Computed values

Si(110) surface with all other surface sites capped by H, reaction SiH2Cl2(g) → SiH2Cl* + Cl* (dissociative adsorption; SiH2Cl goes to the Ge atom and Cl to the Si atom) at two bonded surface atoms (bare Si and bare Ge), A = 1.25 nm² per surface cell by transition-state theory on HSE06-D3(BJ)//r2SCAN+rVV10 with a ωB97M-V cluster correction (remark: r2SCAN+rVV10 missed its lab check on barriers) → log10 of the rate coefficient in s⁻¹ for crossing the barrier out of the adsorbed state at 800 °C 10.4, log10 of the rate coefficient in s⁻¹ for crossing the barrier out of the adsorbed state at 1000 °C 10.6
H-covered Ge(001)-2×1, strained by +1.5% in its plane, reaction H* + H* → H2(g) (recombinative desorption) with one atom from each of two neighbouring top atoms that aren't dimerised (GeH-H and GeH-H), 2.64 nm² cell by transition-state theory on RPBE//r2SCAN+rVV10 (remark: r2SCAN+rVV10 missed its lab check on barriers; a lower path may exist) → lg(k/s⁻¹) at 300 °C -0.2, lg(k/s⁻¹) at 400 °C 2.1, lg(k/s⁻¹) at 500 °C 3.9
α-cristobalite SiO2(101) surface with 4.9 single silanol groups/nm², reaction O-H* + Si2Cl6 → O-SiCl3* + SiHCl3 (first ligand exchange; SiCl3 = trichlorosilyl), in-plane supercell area of 1.63 nm² by transition-state theory on r2SCAN+rVV10 (remark: this method missed its lab check on barriers; a higher saddle may lie on the way) → common logarithm of the rate coefficient in s⁻¹ for reaction from the adsorbed state at T = 300 °C -1.1, common logarithm of the rate coefficient in s⁻¹ for reaction from the adsorbed state at T = 400 °C 0.8
H-terminated Si(001)-(2×1) under −1.5% biaxial strain, reaction Si2H6(g) + H* → SiH3* + SiH4(g) (exchange with a surface group; the molecule's Si atom gives one of its own H atoms to the leaving group, and takes the surface's) at a surface Si atom, A = 2.29 nm² per surface cell by transition-state theory on rev-vdW-DF2//r2SCAN+rVV10 (remark: not checked against measurements) → log10 of the rate coefficient in s⁻¹ for crossing the barrier out of the adsorbed state at 800 °C 4.7
clean In0.25Ga0.75N(10-10), reaction NH3(g) → NH2* + H* (dissociative adsorption; NH2 goes to the Ga atom and H to the N atom) at two bonded surface atoms (bare Ga and bare N), 1.39 nm² cell by transition-state theory on ωB97M-V//r2SCAN+rVV10 (remark: r2SCAN+rVV10 missed its lab check on barriers; one random arrangement of the alloy) → log10 of the rate coefficient in s⁻¹ for crossing the barrier out of the adsorbed state at 700 °C 8.9, log10 of the rate coefficient in s⁻¹ for crossing the barrier out of the adsorbed state at 900 °C 9.7, log10 of the rate coefficient in s⁻¹ for crossing the barrier out of the adsorbed state at 1100 °C 10.2
m-ZrO2(-111), clean surface, etch step *Zr + *OH + HBr(g) → *Zr-Br + H2O(g) (HBr turning OH into H2O; once the site has reacted with 1 HBr), surface area of 1.33 nm² per cell by transition-state theory on HSE06-D3(BJ)//r2SCAN+rVV10 (remark: not checked against measurements) → log10 of the unimolecular rate constant in s⁻¹ at 25 °C, adsorbed state to transition state 11.0, log10 of the unimolecular rate constant in s⁻¹ at 250 °C, adsorbed state to transition state 11.4, log10 of the unimolecular rate constant in s⁻¹ at 600 °C, adsorbed state to transition state 11.7
HfF4(100) surface with one added formula unit of HfF4, ligand transfer F* + Hhfac → hfac* + HF, which hands hfac to the added Hf atom (originally bonded to 6 F), surface area of 1.52 nm² per cell by transition-state theory on ωB97M-V//r2SCAN+rVV10 (remark: r2SCAN+rVV10 missed its lab check on barriers; a lower path may exist; the products lie above the transition state) → log10 of the unimolecular rate constant in s⁻¹ at 150 °C, adsorbed state to transition state 4.2, log10 of the unimolecular rate constant in s⁻¹ at 250 °C, adsorbed state to transition state 5.8, log10 of the unimolecular rate constant in s⁻¹ at 350 °C, adsorbed state to transition state 7.0
amorphous-phase AlOF, ligand transfer F* + SiCl2(CH3)2 → Cl* + SiFCl(CH3)2, which hands Cl to a top Al atom (originally bonded to 4 F and 2 O), surface area of 1.39 nm² per cell by transition-state theory on HSE06-D3(BJ)//r2SCAN+rVV10 (remark: r2SCAN+rVV10 missed its lab check on barriers; a higher saddle may lie on the way; one site of one small amorphous model; the barrier may be largely the molecule's release from another site; the starting site has a lower form) → log10 of the unimolecular rate constant in s⁻¹ at 150 °C, adsorbed state to transition state -3.3, log10 of the unimolecular rate constant in s⁻¹ at 250 °C, adsorbed state to transition state -0.3, log10 of the unimolecular rate constant in s⁻¹ at 350 °C, adsorbed state to transition state 1.7